First-principles data

[HSE06-D3//r2SCAN+rVV10] CF2 adsorbed on bare Ge(111), with adatoms and rest atoms (2×2), coverage 0.60 per nm², reacted: its C on 2 Ge, inserted into a surface bond, and in the surface 1 Ge-Ge bond opened (remark: the same calculation in r2SCAN+rVV10 missed its lab check; other products may be lower): reactive adsorption energy from the gas (negative if exothermic) = -2.24 eV
[rev-vdW-DF2//r2SCAN+rVV10] Hf(NMe2)4 adsorbed on amorphous Ta2O5 with 4.7 OH per nm², coverage 0.79 per nm², reacted: HfC8H26N4 (with H2 from the surface, on O) (remark: not checked against measurements; one small patch, and a learned potential made the glass; the surface is metastable, as it has a lower form; other products may be lower): reactive adsorption energy from the gas (negative if exothermic) = -3.80 eV
[HSE06-D3//r2SCAN+rVV10] InMe3 adsorbed on fluorinated α-Al2O3(0001), with 5.1 terminal F and 5.1 bridging F per nm², coverage 0.73 per nm², reacted: split into InC2H6 (on F) and CH3 (on Al), 1 In-C bond opened (remark: not checked against measurements; other products may be lower): reactive adsorption energy from the gas (negative if exothermic) = -2.12 eV
[RPBE-D3//r2SCAN+rVV10] ClF3 adsorbed on aminated monoclinic HfO2(001), with 3.8 bridging NH2 and 3.8 bridging OH per nm², coverage 0.95 per nm², reacted: split into FCl (unbound) and 2 × F (on Hf), 2 Cl-F bonds opened (remark: not checked against measurements; the surface is metastable, as it has a lower form; other products may be lower): reactive adsorption energy from the gas (negative if exothermic) = -3.31 eV
[HSE06-D3//r2SCAN+rVV10] NF3 adsorbed on bare hexagonal La2O3(0001), coverage 0.83 per nm², reacted: split into NO (with O from the surface, on La and O) and 3 × F (on La), 3 F-N bonds opened (remark: not checked against measurements; other products may be lower): reactive adsorption energy from the gas (negative if exothermic) = -6.74 eV
[r2SCAN+rVV10] SiHMe3 adsorbed on fluorinated rutile SnO2(110), with 4.7 terminal F and 4.7 bridging F per nm², coverage 0.78 per nm², reacted: split into SiC2H6 (on F) and CH4 (unbound), 1 Si-H and 1 Si-C bonds opened and 1 C-H bond formed (remark: not checked against measurements; electrons probably enter the slab's conduction band, so it's sensitive to the cell and method; depends on the slab's thickness; other products may be lower): reactive adsorption energy from the gas (negative if exothermic) = -2.66 eV
[rev-vdW-DF2//r2SCAN+rVV10] MoCl5 on clean AlN(10-10), coverage 1.08 per nm², reacted: split into MoCl4 (on Al and N) and Cl (on Al), 1 Mo-Cl bond opened (remark: not checked against measurements; other products may be lower): reactive adsorption energy from the gas (negative if exothermic) = -6.10 eV
[rev-vdW-DF2] SiH2Cl2 on clean RuO2(110), coverage 0.85 per nm², reacted: split into SiHCl (on O and Ru), H (on O) and Cl (on Ru), 1 Si-H and 1 Si-Cl bonds opened (remark: the same calculation in r2SCAN+rVV10 missed its lab check; other products may be lower): reactive adsorption energy from the gas (negative if exothermic) = -3.58 eV
[rev-vdW-DF2//r2SCAN+rVV10] MoO2Cl2/TiO2-terminated tetragonal SrTiO3(001) (clean), coverage 0.83 per nm², reacted: split into MoO2 (on O and Ti) and 2 × Cl (on Ti), 2 Mo-Cl bonds opened (remark: not checked against measurements; the real surface's reconstruction is left out; other products may be lower): reactive adsorption energy from the gas (negative if exothermic) = -2.93 eV
[r2SCAN+rVV10] CF2 on bare silicon(111), (2×2) with adatoms and rest atoms, coverage 0.65 per nm², reacted: split into CF (on Si) and F (on Si), 1 C-F bond opened (remark: this method missed its lab check; other products may be lower): reactive adsorption energy from the gas (negative if exothermic) = -3.92 eV
[ωB97M-V//r2SCAN+rVV10] ClF3 on hydroxylated β-Ga2O3(010) with 5.8 μ1-OH and 5.8 bridging OH per nm², coverage 0.73 per nm², reacted: split into F2Cl (on O) and F (on Ga), 1 Cl-F bond opened (remark: not checked against measurements; other products may be lower): reactive adsorption energy from the gas (negative if exothermic) = -2.46 eV
[vdW-DF2] PH3 adsorption complex on clean Re(0001), coverage 0.95 per nm², reacted: split into PH (on Re) and 2 × H (on Re), 2 P-H bonds opened (remark: the same calculation in r2SCAN+rVV10 missed its lab check; other products may be lower): reactive adsorption energy from the gas (negative if exothermic) = -2.08 eV
[HSE06-D3//r2SCAN+rVV10] atomic N adsorbed on GaAs(100)-(2×2), ending in As dimers with one H each, coverage 0.78 per nm², reacted: NH (with H from the surface, on As and Ga) (remark: not checked against measurements; other products may be lower): reactive adsorption energy from the gas (negative if exothermic) = -4.33 eV
[RPBE-D3//r2SCAN+rVV10] F2 adsorbed on a free monolayer of WS2, coverage 0.72 per nm², reacted: split into 2 × F (on S), 1 F-F bond opened (remark: not checked against measurements; other products may be lower): reactive adsorption energy from the gas (negative if exothermic) = -1.33 eV
[ωB97M-V//r2SCAN+rVV10] acetic acid adsorbed on fluorinated rutile GeO2(110), with 5.6 terminal F and 5.6 bridging F per nm², coverage 0.93 per nm², reacted: split into C2H4OF (with F from the surface, unbound) and O (on Ge), 1 C-O bond opened (remark: not checked against measurements; depends on the slab's thickness; other products may be lower): reactive adsorption energy from the gas (negative if exothermic) = -0.89 eV
[HSE06-D3//r2SCAN+rVV10] Si2Cl6 on the bare (10-10) surface of wurtzite ZnO, coverage 0.75 per nm², reacted: split into Si2Cl5 (on O and Zn) and Cl (on Zn), 1 Si-Cl bond opened (remark: not checked against measurements; other products may be lower): reactive adsorption energy from the gas (negative if exothermic) = -4.20 eV